Simulation summary

formula; space group; case; functional; remark; result
2H-tungsten(IV) selenide; -; O-vacancy pair (O(Se)–V(Se)), 2H polytype, at the measured lattice, charge 0, atom: W with 1 O at 2.05 Å and 4 Se at 2.53 to 2.54 Å, 2.1 Å from the defect; r2SCAN ΔSCF; such values missed their lab check, which had only other elements; "W 4f XPS chemical shift relative to the defect-free host 0.23 eV; initial-state contribution to the W 4f core-level shift relative to the perfect crystal 0.25 eV; screening contribution to the W 4f binding-energy shift with respect to the pristine crystal -0.02 eV"
monoclinic HfO2(010) between W(110) electrodes with 5.6 more O per nm²; -; "W atom (bonded to 1 O at 2.41 Å, 8 W at 2.57 to 3.22 Å and 1 Al at 2.69 Å; bonded to the added Al; in the electrode's outer plane) at Al on W's site (in the electrode's outer plane) in a stack"; LAK ΔSCF on r2SCAN geometries; "atoms' shifts narrowly missed their lab check; one small model of the interface"; W 4f chemical shift relative to the same atom in the absence of the defect -0.26 eV
amorphous HfO2 on monolayer WSe2; -; "W atom (bonded to 5 Se at 2.49 to 2.53 Å and 2 W at 3.09 to 3.11 Å; 2.5 Å from the defect's centre; 3.1 Å into the monolayer WSe2 from the interface) at a Se vacancy (charge 0; 1.6 Å into the monolayer WSe2 from the interface) in a stack"; PBEsol ΔSCF on HSE06+D3(BJ) geometries; "atoms' shifts narrowly missed their lab check; one small model of the interface"; "core-level W 4f binding-energy shift (relative to the mean line inside the monolayer WSe2 without the defect) 0.07 eV; initial-state part of the W 4f shift (relative to the mean line inside the monolayer WSe2 without the defect) 0.13 eV; final-state (screening) part of the W 4f shift (relative to the mean line inside the monolayer WSe2 without the defect) -0.06 eV"
tungstenite (tungsten(IV) sulfide); P63/mmc, no. 194; Se on the S site, 2H polytype, at the measured lattice, charge 0, atom: W with 5 S at 2.40 Å and 1 Se at 2.52 Å, 2.5 Å from the defect; HSE06 ΔSCF on r2SCAN geometries; such values missed their lab check, which had only other elements; W 4f XPS chemical shift relative to the defect-free host -0.07 eV